Au₂IrSc₄Zn in R-3m, no. 166; DFT-r2SCAN; interband ε2 at 0.5 eV: 62; interband ε2 at 0.75 eV: 37; interband ε2 at 1 eV: 25; interband ε2 at 1.25 eV: 18; interband ε2 at 1.5 eV: 14; interband ε2 at 2 eV: 11
As₂AuGe in I-42d, no. 122; DFT-r2SCAN; EF-referenced center of mass of the occupied As 4s partial DOS: -11.19 eV; occupation n_4p per As atom: 3.5; EF-referenced center of mass of the occupied As 4p partial DOS: -3.52 eV
Cl₃LiMg in C2/m, no. 12; DFT-r2SCAN; average Bader charge of Li: 0.92 e; average Bader charge of Mg: 1.74 e; average Bader charge of Cl: -0.89 e
La3Al9Ge2 in Immm; DFT-r2SCAN; unscreened Drude plasma energy: 4.35 eV; smallest principal Drude plasma energy ħω_p: 3.58 eV; lowest plasmon energy ħω_pl: 13.85 eV; plasmonic FOM (−Re ε/Im ε) at 633 nm: 0.36; solar absorptance of an opaque sample: 31 %; daylight transmittance of a 10 nm film: 16 %
KDy(C₂O₄)(SO₄)·H₂O in P2₁/c, no. 14; r2SCAN+rVV10 shifted to the HSE06 gap (remark: 4f levels left out); direct absorption edge (α = 1 μm⁻¹): 5.22 eV; theoretical blueshift of the absorption onset from the bandgap: 0.16 eV; direct absorption edge (α = 10 μm⁻¹): 6.46 eV; direct contribution to the absorption coefficient at 589 nm: 0.00 per μm; maximum theoretical PV efficiency for a 0.5-micrometer-thick absorber (direct absorption only): 0.0 %
Ba4Mn3ScO12 in R-3m; r2SCAN+U; shortest Mn–O bond length: 1.85 angstrom; shortest Sc–O bond length: 2.09 angstrom; shortest Ba–O bond length: 2.83 angstrom
MnNi4Pt4 in I4/mmm; DFT-r2SCAN; total DOS at the Fermi energy calculated with SOC: 0.79 per eV per atom; atomization energy per atom with SOC: 4.90 eV/atom
Ca2Rh3Au in R-3m; DFT-r2SCAN; closest Rh–Rh contact distance: 2.68 angstrom; shortest Rh–Au bond length: 2.70 angstrom; shortest Ca–Rh bond length: 3.13 angstrom